Computed values

When the (101̄0) AlAgZr surface in P6̄m2, hexagonal (terminated by a half layer of Ag over Al and, on the other side, terminated by a half layer of Ag over Zr) is calculated with DFT (r2SCAN), the mean surface energy γ is 1.79 J/m^2 and the average isotropic surface stress (positive = tensile) is 2.4 N/m.